First-principles data

At the r2SCAN+rVV10 level, BrScSe in Pmmn shows a hole mass (along a) of 0.29 m_e, a hole mass (along b) of 0.61 m_e and a hole mass (along c) of 33 m_e. According to r2SCAN+rVV10, KCaGeCl5 in C2/c has a hole mass (at 11° from the normal to the bc plane) of 0.69 m_e, a hole mass (at 11° from c) of 7.3 m_e and a hole mass (along b) of 11 m_e. According to r2SCAN meta-GGA, Rb3Pr2NdO6 in C2/m has a hole mass (at 12° from a) of 2.6 m_e, a hole mass (along b) of 2.9 m_e and a hole mass (at 12° from the normal to the ab plane) of 5.2 m_e. According to r2SCAN meta-GGA, Ac2F8Ge in C2 has a hole mass (along b) of 1.8 m_e. At the r2SCAN+rVV10 level, HgSnTe4Tl2 in I-42m shows a hole mass (in the ab plane) of 0.31 m_e and a hole mass (along c) of 1.2 m_e. According to r2SCAN+rVV10, BaLaCuS3 in Pnma has a hole mass (along c) of 1.1 m_e, a hole mass (along b) of 1.6 m_e and a hole mass (along a) of 3.1 m_e. According to r2SCAN meta-GGA, CdCu2S3SeSi in Cm has a hole mass (normal to the bc plane) of 0.90 m_e, a hole mass (along b) of 1.1 m_e and a hole mass (along c) of 1.5 m_e. At the r2SCAN meta-GGA level, CsBaNpO4 in I4mm shows a hole mass (in the ab plane) of 2.0 m_e. According to r2SCAN+rVV10, HoI6Na3 in C2 has a hole mass (at 4° from the normal to the ab plane) of 0.93 m_e, a hole mass (at 4° from a) of 2.4 m_e and a hole mass (along b) of 3.3 m_e. According to r2SCAN+rVV10, KMnNpTe3 in P2_1/m has a hole mass (along b) of 0.24 m_e. According to r2SCAN meta-GGA, GaNaS4Si in Cmcm has a hole mass (along c) of 0.48 m_e and a hole mass (along a) of 20 m_e. According to r2SCAN meta-GGA, NaOZn in C2/m has a hole mass (along c) of 0.38 m_e and a hole mass (along b) of 0.68 m_e.